DFT results

[r2SCAN] IrRu2ZrB [P4/mmm, No. 123]: Bader volume averaged over Zr sites = 12.4 Å^3, Bader volume averaged over Ru sites = 16.2 Å^3, Bader volume averaged over Ir sites = 18.7 Å^3, Bader volume averaged over B sites = 6.0 Å^3
[r2SCAN] Tm2SiO5 [P21/c, No. 14]: Bader volume averaged over Tm sites = 12.1 Å^3, Bader volume averaged over Si sites = 2.9 Å^3, Bader volume averaged over O sites = 13.9 Å^3
[r2SCAN] Mn6MgSi6 [P6/mmm, No. 191]: Bader volume averaged over Mg sites = 5.5 Å^3, Bader volume averaged over Mn sites = 11.3 Å^3, Bader volume averaged over Si sites = 16.0 Å^3
[r2SCAN+rVV10] C20H20CdN2O8 [P-1, No. 2]: Bader volume averaged over N sites = 14.3 Å^3, Bader volume averaged over H sites = 5.1 Å^3, Bader volume averaged over Cd sites = 14.8 Å^3, Bader volume averaged over C sites = 9.4 Å^3, Bader volume averaged over O sites = 16.4 Å^3